At the DFT (LDA) level, the (0001) surface of HfZr3 (space group P63/mmc) (10.2 Å film) (remark: doubtful: it includes the strain energy of another functional's geometry) shows a surface energy σ of 1.86 J/m2.
According to DFT (PBEsol), a free-standing 2D crystal of NbNBr (space group P3m1, trigonal) (3-layer) has a mean density of states in a window of roughly ±0.2 eV centred on EF of 1.129 states/eV per atom.
According to rVV10, a neutral vacancy on the sulfur sublattice (V_S) (site 1 of 2) in nickel phosphorus trisulfide (NiPS₃) (space group C2/m, monoclinic) (calculated in a cell of 30 atoms) has a total spin magnetic moment of the cell of 0.001 μ_B and a largest local spin magnetic moment μ_spin of 1.167 μ_B.
At the hybrid DFT (HSE06) level, Mg₂CaCl₆ (space group C2/m, monoclinic) shows a calculated band gap Eg of 6.55 eV.
According to DFT (LDA), the fcc ruthenium(111) surface (13.2 Å thin film) (remark: doubtful: it includes the strain energy of another functional's geometry) has a surface energy σ of 2.88 J/m2.
At the DFT (r2SCAN) level, Ta3WMo2 (space group Amm2) shows an average distance between Ta and its 8 nearest neighbours of 2.807 Å.
According to hybrid DFT (HSE06), the B₂Te₅(100) surface (space group I4/m, tetragonal) (11.5 Å thin film) has a calculated minimum direct band gap of 1.240 eV.
At the DFT (PBEsol) level, InGa₂Al₃As₂P₄ (space group Cm, monoclinic) (remark: doubtful) shows a one-third of the trace of the high-frequency dielectric tensor of 9.959.
According to rSCAN, TiVWNbO₈ (space group Pmmm, orthorhombic) (remark: doubtful) has a cell volume per atom of 10.9 Å³ per atom.
At the PET-OMat-S (machine-learned potential) level, CoNiAl₂ (space group Pmm2, orthorhombic) shows a cell volume per atom of 12.4 Å³ per atom.
According to DFT (PBEsol), As substituting for C (next to 3 Si and 1 Ta) in TaSiC2 (space group P3m1) (25% As) has an a-axis length of 3.306 Å, a c lattice constant of 5.963 Å, an average of the 4 shortest interatomic distances from the doping site of 2.366 Å and an atomic volume change ΔΩ/Ω0 of 15.70 %.
At the SCAN level, the 211 MAX phase vanadium aluminum carbide(112̄0) surface (5.8 Å thin film) (remark: doubtful: it includes the strain energy of another functional's geometry) shows a surface energy σ of 2.99 J/m2.
At the PBE+D3(BJ) level, a neutral tungsten interstitial (Wᵢ) in NbWMo₂S₈ (space group Pmm2, orthorhombic) (calculated in a cell of 24 atoms) shows a greatest distance moved by any host atom of 3.009 Å.
At the PET-MAD-S 1.6 (machine-learned potential) level, InSc4GaN6 (space group Cmmm) shows a cell volume per atom of 11.3 Å³ per atom.
At the RPBE level, the (111) surface of Cu (space group Fm-3m) (8.3 Å film) shows a surface energy σ of 1.44 J/m2. Experimentally, Cu (Fm-3m) has a mean surface energy of 1.67 J/m² (solid-vapour, used for boundary data at 1065 C).
According to DFT (LDA), a neutral vacancy on the platinum sublattice (V_Pt) (next to 4 Ge, 4 Pt and 2 Si) in Pt₂GeSi (space group Pmc2₁, orthorhombic) (calculated in a cell of 32 atoms) has an average displacement of first-nearest-neighbor atoms away from the defect site of -0.097 Å and a greatest distance moved by any host atom of 0.264 Å.
At the LDA (VWN) level, Cd substituting for Cu (6-fold site) in Ca3Cu8 (space group Im-3m) (6.25% Cd) shows a calculated gap between the highest occupied and lowest unoccupied levels of 0.000 eV.
According to revPBE, antimony on the tin site (Sb_Sn) in tetragonal stannous fluoride (on 1 of 8 sublattice sites) (remark: doubtful: it includes the strain energy of another functional's geometry) has a substitution energy E_sub of 2.31 eV.
At the DFT (PBEsol) level, Hg₃Cd₂SeTe₄ (space group Cm, monoclinic) shows a cell volume per atom of 33.9 Å³ per atom.
At the DFT (PBE) level, MgCd₃Se₂Te₂ (space group P3m1, trigonal) shows a lowest ω_opt(Γ) (< 0 if imaginary) of 26.04 cm^-1.
At the DFT (r2SCAN) level, CdZn₃Se₂Te₂ (space group Cmm2, orthorhombic) shows a cell volume per atom of 27.1 Å³ per atom.
At the DFT (PBEsol) level, Cs2TiF6 (space group P-3m1) shows a formation enthalpy of -3.31 eV per atom.
At the DFT (LDA) level, a neutral S vacancy (next to 3 Ti) in TiMoS2Se2 (space group P3m1) (24-atom cell, from the pure elements) (remark: doubtful: it includes the strain energy of another functional's geometry) shows a formation enthalpy of 2.25 eV.
According to Stillinger-Weber (force field), Zn₄TeSe₃ (space group P4̄3m, cubic) has a bulk elastic modulus of 72 GPa.
According to DFT (PBEsol), a neutral vacancy on the silver sublattice (V_Ag) in Heusler AuAgZn₂ (calculated in a cell of 32 atoms) has an average displacement of first-nearest-neighbor atoms away from the defect site of -0.137 Å and a greatest distance moved by any host atom of 0.137 Å.
According to DFT (PBE), calcium on the yttrium site (Ca_Y) in yttrium dicarbide (YC₂) (space group Immm, orthorhombic) (+1% biaxial strain in the (100) plane, 1/8 doping) has an a-axis length of 3.682 Å, a b-axis lattice constant of 3.714 Å, a c lattice constant of 6.253 Å, an average of the 10 shortest interatomic distances from the doping site of 2.687 Å and an atomic volume change ΔΩ/Ω0 of 0.720 %.
According to DFT (PBEsol), Ga₂Al₃AsSb₄ (space group R3m, rhombohedral) has an elastic constant C33 of 110.6 GPa and an elastic constant C44 of 27.40 GPa.
According to DFT (PBEsol), gallium on the mercury site (Ga_Hg) in CaHg (space group Cmmm, orthorhombic) (+1% biaxial strain in the (110) plane, 1/16 doping) has a mean density of states in a window of roughly ±0.4 eV centred on EF of 0.600 states/eV per atom.
According to r²SCAN+D3(BJ), In₃GaTe₄ (space group P3m1, trigonal) has a calculated largest gap near EF of 0.567 eV and a calculated gap between the highest occupied and lowest unoccupied levels of 0.567 eV.
At the DFT (r2SCAN) level, a neutral Nb vacancy in KNbO3 (space group Amm2) (30-atom cell) shows a total spin magnetic moment of the cell of 1 μ_B and a largest local spin magnetic moment μ_spin of 0.333 μ_B.
At the HSE06@PBE level, a neutral vacancy on the tellurium sublattice (V_Te) in WSeTe (space group P3̄m1, trigonal) (calculated in a cell of 24 atoms) shows a calculated largest gap near EF of 0.836 eV and a calculated gap between the highest occupied and lowest unoccupied levels of 0.836 eV.
According to GFN1-xTB (tight binding), TiPt₂S₂Se₄ (space group P3m1, trigonal) has a mean density of states in a window of roughly ±0.4 eV centred on EF of 0.800 states/eV per atom.